[HSE06-D3(BJ)//r2SCAN+rVV10] amorphous HfO2 with 6.7 OH per nm², reaction [C5H9O2]* + HfCp(NMe2)3 → NMe2* + [C5H9O2]Hf(C5H5)(NMe2)2* (HfCp(NMe2)3 = (cyclopentadienyl)tris(dimethylamido)hafnium) at a full inhibitor layer of pivalic acid (bound by tBuCOOH + OH* → C5H9O2* + H2O; 3.3 per nm²), less one molecule per cell,, 1.19 nm² cell (remark: not checked against measurements; a product has no bond to the surface, and might desorb; one patch of a glass that a learned potential made): energy of the adsorbed products relative to the separated reactants = -1.00 eV
[RPBE//r2SCAN+rVV10] O-precovered Ru(0001) (θ = 0.25 ML, hcp hollows, 2×2 structure), reaction MoOCl4 → MoOCl3* + Cl*, 1.01 nm² of surface per supercell (remark: not checked against measurements): E(adsorbed products) − E(separated reactants), with the surface annealed = -1.59 eV
[HSE06-D3(BJ)//r2SCAN+rVV10] amorphous SiO2 with 4.1 OH per nm², reaction O-H* + Hf(MeCp)2Me(OMe) → O-Hf(MeCp)2Me* + MeOH (Hf(MeCp)2Me(OMe) = methoxo(methyl)bis(methylcyclopentadienyl)hafnium) at a full inhibitor layer of (dimethylamino)trimethylsilane (bound by SiMe3(NMe2) + H* → SiC3H9* + C2H7N; 2.8 per nm²), less one molecule per cell,, 1.45 nm² cell (remark: not checked against measurements; one patch of a glass that a learned potential made; the slab has a lower form): energy of the adsorbed products relative to the separated reactants = -0.41 eV
[r2SCAN+rVV10] bare (110) face of molybdenum, reaction MoO2Cl2 → MoO2Cl* + Cl* at a full inhibitor layer of ethanol (bound by EtOH → C2H5O* + ½ H2; 5.9 per nm²), 1.54 nm² of surface per supercell (remark: not checked against measurements; the inhibitors move aside, over an unknown barrier): energy of the adsorbed products relative to the separated reactants = -3.38 eV
[RPBE//r2SCAN+rVV10] Rh(111) surface, no adsorbates or surface termination groups, reaction SiH3* → SiH2* + H* (further dissociation; following SiH4 → SiH3* + H*; the grafted Si is bonded to three Rh of the surface), slab model with a 0.99 nm² lateral cell (remark: not checked against measurements; a ligand had already left the adsorbed group, unlike in the equation; its electronic state is in doubt; r2SCAN+rVV10's magnetism here may be an artefact; the starting fragment isn't quite the equation's): ΔE_rxn = 0.26 eV, energy of reaction to the product, lowest-energy site found = 0.14 eV
[rev-vdW-DF2] dissociation of adsorbed CH₃CH(CH₃)CH₃ into adsorbed CH₃C(CH₃)CH₃ and H on the N/Ti-terminated TiN(100) surface (remark: not checked against measurements): ΔE_rxn (species adsorbed separately) = 1.08 eV
[RPBE//rev-vdW-DF2] CH₂C* dissociation into CH₂* and C* on the Si-terminated CoSi₂(111) surface (remark: not checked against measurements; the surface itself rearranges): ΔE_rxn (species adsorbed separately) = 1.05 eV